Task: estimate the HSE result for TiHgCu2SeTe3 [Cm, no. 8] (remark: doubtful: it includes the strain energy of another functional's geometry).
Answer: energy of formation -0.43 eV/atom

Q: What does r2SCANh give for Sr3N2 [R-3c, no. 167]?
A: The volume is 22.5 Å³/atom.